1. single W atom adsorbed on the Ru(0001) surface at 1/4 ML O coverage: GGA-PBEsol (remark: not checked against measurements; the adatom is metastable, as it's lower once it enters or rearranges the surface; it may sink or react before it hops; the added element's arrangement is assumed) adatom migration barrier for hopping in the most favorable direction 1.336 eV
2. bare Ge(100), with buckled dimers (p(2×2)), O atom (bonded to C and Si, and to Ge of the surface) of intact adsorbed Si(OEt)4, coverage 0.78 per nm²: r²SCAN on r²SCAN+rVV10 geometries net Bader charge of the oxygen atom in the ground state -1.36 e, atoms-in-molecules (AIM) charge on O with the core vacancy present and its charge counted -0.82 e, gain in QTAIM electron population of the adsorbate due to the core hole (exaggerates the charge transfer) 0.20
3. copper (Fm-3m, no. 225), (111) cleavage through a layer of substitutional Ru on Cu sites, Ru coverage 6.03 atoms nm⁻² or 1 per 3 primitive 1×1 cells, no net cell charge, cleavage through a 2.06 Å interlayer gap: r²SCAN+rVV10 on r²SCAN geometries (remark: not checked against measurements) relaxed work of separation W_sep (both surfaces combined) 3.89 J/m2
4. InAlP2 (P-4m2), Ni on Al's site: DD-RSH-CAM Ni–P nearest-neighbour bond length for charge 0 2.41 Å, off-centre displacement of the Ni atom at charge 0 0.09 Å, Ni–P nearest-neighbour bond length for charge -1 2.41 Å, off-centre displacement of the Ni atom at charge -1 0.11 Å
5. amorphous In-Zn oxide (In:Zn = 1:1), O atom (bonded to 2 In and 2 Zn at 1.93 to 2.27 Å), defect-free, quenched sample 7: HSE06 on r²SCAN geometries (remark: such values missed their lab check; a learned potential made the glass) oxygen-17 quadrupolar coupling C_Q 2.75 MHz
6. antipolar Pbca phase of HfO2 with La substituted on 6.25% of the cation sites and 1.56% of the O sites vacant for charge compensation, 0% biaxial strain relative to the polar phase's (001) plane, lowest-energy orientation for this phase, one Hf30La2O63 SQS cell: HSE06 on r²SCAN+rVV10 geometries (remark: not checked against measurements) calculated bandgap energy (counting any defect levels) 5.18 eV
7. amorphous Ga-Zn oxide (Ga:Zn = 5:1), O atom (bonded to 3 Ga; 3.35 Å from the defect) at an O vacancy holding one H (charge +1; as H on metal; the missing O was bonded to 2 Ga and 1 Zn; nearest metals Ga at 2.0 Å, Ga at 2.0 Å, Zn at 2.6 Å, Ga at 3.1 Å and Ga at 3.3 Å): r²SCAN (remark: such values missed their lab check; a learned potential made the glass) oxygen-17 quadrupolar coupling C_Q 5.04 MHz, electric field gradient asymmetry parameter 0.81
8. C (Fd-3m), As on C's site next to interstitial C, in its lowest form at each charge: HSE (remark: the spin is unsure) ε(1+/0) − Ev 1.32 eV, dε(+1/0)/dP, referenced to the VBM -2 meV/GPa, d(EC − ET)/dp, +1/0 level 8 meV/GPa